Simulation summary

Task: estimate the DFT (LDA) result for trigonal CsH6InRu (space group P312).
Answer: cell volume per atom 13.7 Å³/atom

Q: What does LDA (VWN) give for trigonal CdS4Te2Zn5 (space group P3m1) (remark: doubtful: the gap is so narrow that the bands may be crossed or inverted)?
A: The calculated band gap Eg is 0.03 eV.

Task: estimate the PET-OMat-S (machine-learned potential) result for MgTiFe4 (space group F-43m).
Answer: lowest optical-branch frequency at the BZ center (negative for an imaginary mode) 175.2 1/cm

Q: What does SevenNet-0 (machine-learned potential) give for monoclinic ordered In0.25Al0.75As0.25Sb0.75 (space group Cm) (under biaxial strain of +1% in the (001) plane)?
A: The energy relative to the unstrained structure is 1.224 meV/atom and the mean biaxial stress (tension positive) is 0.660 GPa.

Q: What does DFT-PBEsol give for tetragonal CoRh3Sn8 (space group P422)?
A: The lowest optical-branch frequency at the BZ center (negative for an imaginary mode) is 54.49 1/cm.

Task: estimate the r2SCAN+D3(BJ) result for La3AlO (space group Pm-3m) (+1.12% shear strain between [110] and [001]).
Answer: density of electronic states g(E) within roughly 0.2 eV on either side of the Fermi level 0.585 states/eV per atom, energy relative to the unstrained structure 0.344 meV/atom and stress in shear 0.404 GPa

Q: What does DFT-HSE06 give for BaSr2TiSn2O9 (space group P3m1)?
A: The cell volume per atom is 13.0 Å³/atom.

Task: estimate the DFT-r2SCAN result for D022 niobium trialuminide (biaxially strained by -2.4% in the (110) plane, cell otherwise fixed).
Answer: density of electronic states g(E) within roughly 0.2 eV on either side of the Fermi level 0.139 states/eV per atom, energy relative to the unstrained structure 21.89 meV/atom and mean biaxial stress (tension positive) -9.844 GPa